Formula	System	Functional	Remark	Shortest Ru(adsorbate)-Ta(surface) bond length [angstrom]
RuCpEt(CO)2 adsorbed on bare θ-TaN(0001), ending in Ta	1.12 intact molecules per nm²	rev-vdW-DF2	partly dissociated, with a bond stretched by over 18%; the surface is metastable, as it has a lower form; at best metastable, as a reacted form is lower in r2SCAN+rVV10	2.71